r2SCAN+rVV10 shifted to the HSE06 gap gives monoclinic silver iridium bromide AgIrBr₄ (No. 12) a zero-frequency electronic refractive index of 2.34, a high-frequency dielectric constant of 5.45, a n at 589 nm of 2.51, an optical birefringence (λ → ∞) of 0.084, a birefringence (λ = 589 nm) of 0.113 and a lowest photon energy with direct absorption coefficient α_dir ≥ 1 μm⁻¹ of 2.51 eV.
r2SCAN shifted to the HSE06 gap + spin-orbit coupling predicts that hexagonal lanthanum magnesium aluminum telluride La₃MgAlTe₇ (No. 173) has a zero-frequency electronic refractive index of 2.98, a high-frequency dielectric constant of 8.86, a n at 589 nm of 3.53, an optical birefringence (λ → ∞) of 0.008, a birefringence (λ = 589 nm) of 0.014 and a lowest photon energy with direct absorption coefficient α_dir ≥ 1 μm⁻¹ of 2.17 eV.
r2SCAN+rVV10 shifted to the HSE06 gap predicts that rhombohedral NaCmTe₂ (No. 166) has a zero-frequency electronic refractive index of 2.69, a high-frequency dielectric constant of 7.25, a n at 589 nm of 3.19, an optical birefringence (λ → ∞) of 0.218, a birefringence (λ = 589 nm) of 0.637 and a lowest photon energy with direct absorption coefficient α_dir ≥ 1 μm⁻¹ of 2.07 eV.
In experiments on BaB2O4 (R3c), the refractive index is 1.67 (single crystal). In experiments on BaB2O4 (beta, R3c), the size of the birefringence is 0.118. r2SCAN shifted to the HSE06 gap gives orthorhombic BaB₂O₄ (barium metaborate) (No. 60) a zero-frequency electronic refractive index of 1.62, a high-frequency dielectric constant of 2.61, a n at 589 nm of 1.63, an optical birefringence (λ → ∞) of 0.094, a birefringence (λ = 589 nm) of 0.098 and an Abbe number (νd) of 68.
r2SCAN+U shifted to the HSE06 gap predicts that monoclinic potassium lead uranium bromide K₂PbUBr₈ (No. 10) has a zero-frequency electronic refractive index of 1.77, a high-frequency dielectric constant of 3.15, a n at 589 nm of 1.82, an optical birefringence (λ → ∞) of 0.095, a birefringence (λ = 589 nm) of 0.107 and a lowest photon energy with direct absorption coefficient α_dir ≥ 1 μm⁻¹ of 3.25 eV.
r2SCAN+rVV10 shifted to the HSE06 gap gives triclinic C₂₆H₂₂Br₂N₂O₂ (No. 2) a zero-frequency electronic refractive index of 1.90, a high-frequency dielectric constant of 3.60, a n at 589 nm of 2.00, an optical birefringence (λ → ∞) of 0.366, a birefringence (λ = 589 nm) of 0.424 and an Abbe number (νd) of 8.9.
r2SCAN+U+rVV10 shifted to the HSE06 gap gives KBiCrCl6 (C2/c) a zero-frequency electronic refractive index of 1.79, a high-frequency dielectric constant of 3.20, a n at 589 nm of 1.83, an optical birefringence (λ → ∞) of 0.054, a birefringence (λ = 589 nm) of 0.061 and an Abbe number (νd) of 28.
r2SCAN shifted to the HSE06 gap gives wurtsalt ZnZrN₂ (No. 156) a zero-frequency electronic refractive index of 2.67, a high-frequency dielectric constant of 7.12, a n at 589 nm of 2.82, an optical birefringence (λ → ∞) of 0.186, a birefringence (λ = 589 nm) of 0.219 and an Abbe number (νd) of 15.
r2SCAN shifted to the HSE06 gap + spin-orbit coupling gives NaPb2YBr8 (P2/m) a zero-frequency electronic refractive index of 2.04, a high-frequency dielectric constant of 4.17, a n at 589 nm of 2.14, an optical birefringence (λ → ∞) of 0.021, a birefringence (λ = 589 nm) of 0.022 and an Abbe number (νd) of 13.
r2SCAN+U shifted to the HSE06 gap predicts that monoclinic RaSrCrAmO₆ (No. 15) has a zero-frequency electronic refractive index of 2.25, a high-frequency dielectric constant of 5.08, a n at 589 nm of 2.39, an optical birefringence (λ → ∞) of 0.005, a birefringence (λ = 589 nm) of 0.008 and a lowest photon energy with direct absorption coefficient α_dir ≥ 1 μm⁻¹ of 2.57 eV.
In the lab, Ge2S3 (amorphous) shows a refractive index of 2.3. r2SCAN+rVV10 shifted to the HSE06 gap predicts that orthorhombic Ge₂S₃ (No. 62) has a zero-frequency electronic refractive index of 3.02, a high-frequency dielectric constant of 9.14, a n at 589 nm of 3.36, an optical birefringence (λ → ∞) of 0.068, a birefringence (λ = 589 nm) of 0.138 and a lowest photon energy with direct absorption coefficient α_dir ≥ 1 μm⁻¹ of 1.25 eV.
r2SCAN shifted to the HSE06 gap predicts that tetragonal calcium zinc nitride Ca₂ZnN₂ (No. 139) has a zero-frequency electronic refractive index of 2.37, a high-frequency dielectric constant of 5.63, a n at 589 nm of 2.60, an optical birefringence (λ → ∞) of 0.486, a birefringence (λ = 589 nm) of 0.688 and a lowest photon energy with direct absorption coefficient α_dir ≥ 1 μm⁻¹ of 2.61 eV.
r2SCAN shifted to the HSE06 gap gives rhombohedral lanthanum silver sulfide LaAg₃S₃ (No. 148) a zero-frequency electronic refractive index of 2.58, a high-frequency dielectric constant of 6.64, a n at 589 nm of 2.82, an optical birefringence (λ → ∞) of 0.044, a birefringence (λ = 589 nm) of 0.073 and a lowest photon energy with direct absorption coefficient α_dir ≥ 1 μm⁻¹ of 2.32 eV.
r2SCAN shifted to the HSE06 gap gives triclinic Na₄ZnP₆O₁₈·6H₂O (No. 2) a zero-frequency electronic refractive index of 1.50, a high-frequency dielectric constant of 2.24, a n at 589 nm of 1.50, an optical birefringence (λ → ∞) of 0.032, a birefringence (λ = 589 nm) of 0.033 and an Abbe number (νd) of 83.
r2SCAN+rVV10 shifted to the HSE06 gap predicts that monoclinic strontium gallium iodide SrGa₂I₄ (No. 12) has a zero-frequency electronic refractive index of 2.23, a high-frequency dielectric constant of 4.97, a n at 589 nm of 2.37, an optical birefringence (λ → ∞) of 0.042, a birefringence (λ = 589 nm) of 0.053 and an Abbe number (νd) of 11.
r2SCAN+rVV10 shifted to the HSE06 gap predicts that tetragonal NaLi₂AsSe₄ (No. 121) has a zero-frequency electronic refractive index of 2.36, a high-frequency dielectric constant of 5.56, a n at 589 nm of 2.57, an optical birefringence (λ → ∞) of 0.095, a birefringence (λ = 589 nm) of 0.128 and a lowest photon energy with direct absorption coefficient α_dir ≥ 1 μm⁻¹ of 2.60 eV.
r2SCAN+rVV10 shifted to the HSE06 gap gives orthorhombic C₈H₈Cl₄N₄Zn (No. 63) a zero-frequency electronic refractive index of 1.83, a high-frequency dielectric constant of 3.36, a n at 589 nm of 1.89, an optical birefringence (λ → ∞) of 0.102, a birefringence (λ = 589 nm) of 0.121 and an Abbe number (νd) of 19.
r2SCAN shifted to the HSE06 gap predicts that rhombohedral K₃CrO₃F₃ (No. 146) has a zero-frequency electronic refractive index of 1.74, a high-frequency dielectric constant of 3.03, a n at 589 nm of 1.80, an optical birefringence (λ → ∞) of 0.220, a birefringence (λ = 589 nm) of 0.270 and an Abbe number (νd) of 15.
r2SCAN shifted to the HSE06 gap gives monoclinic Pb₂Ge(SeO₃)₄ (No. 14) a zero-frequency electronic refractive index of 2.01, a high-frequency dielectric constant of 4.03, a n at 589 nm of 2.06, an optical birefringence (λ → ∞) of 0.057, a birefringence (λ = 589 nm) of 0.057 and an Abbe number (νd) of 30.
r2SCAN+rVV10 shifted to the HSE06 gap gives monoclinic RbAs₂Cl₈ (No. 12) a zero-frequency electronic refractive index of 2.36, a high-frequency dielectric constant of 5.55, an optical birefringence (λ → ∞) of 1.440, a birefringence (λ = 589 nm) of 1.846, a lowest photon energy with direct absorption coefficient α_dir ≥ 1 μm⁻¹ of 1.15 eV and a calculated onset energy in excess of the band gap Eg of 0.04 eV.
r2SCAN+rVV10 shifted to the HSE06 gap predicts that trigonal lead promethium indium bromide PbPmInBr₆ (No. 163) has a zero-frequency electronic refractive index of 2.05, a high-frequency dielectric constant of 4.21, a n at 589 nm of 2.15, an optical birefringence (λ → ∞) of 0.043, a birefringence (λ = 589 nm) of 0.048 and an Abbe number (νd) of 14.
r2SCAN shifted to the HSE06 gap predicts that Sr3Ga3Ge2SbO14 (P321) has a zero-frequency electronic refractive index of 1.76, a high-frequency dielectric constant of 3.11, a n at 589 nm of 1.79, an optical birefringence (λ → ∞) of 0.033, a birefringence (λ = 589 nm) of 0.034 and an Abbe number (νd) of 49.
r2SCAN shifted to the HSE06 gap predicts that rhombohedral lithium dysprosium thulium sulfide Li₄Dy₃TmS₈ (No. 166) has a zero-frequency electronic refractive index of 2.33, a high-frequency dielectric constant of 5.42, a n at 589 nm of 2.45, an optical birefringence (λ → ∞) of 0.097, a birefringence (λ = 589 nm) of 0.119 and an Abbe number (νd) of 15.
r2SCAN+rVV10 shifted to the HSE06 gap predicts that orthorhombic rubidium niobium sulfide RbNbS₃ (No. 36) has a zero-frequency electronic refractive index of 2.59, a high-frequency dielectric constant of 6.71, a n at 589 nm of 3.16, an optical birefringence (λ → ∞) of 0.309, a birefringence (λ = 589 nm) of 0.682 and a lowest photon energy with direct absorption coefficient α_dir ≥ 1 μm⁻¹ of 1.83 eV.